DFT results

1. ordered Mg0.25Zn0.75Se (P-43m, No. 215), Er dopant on a Zn site, an ordered alloy: DD-RSH-CAM distance from the Er atom to its nearest neighbour, Se (charge +1) 2.67 Å, displacement of the Er atom from the lattice site (charge +1) 0.01 Å
2. rhombohedral Bi2Se3, Er dopant on a Bi site: DD-RSH-CAM distance from the Er atom to its nearest neighbour, Se (charge 0) 2.85 Å, displacement of the Er atom from the lattice site (charge 0) 0.15 Å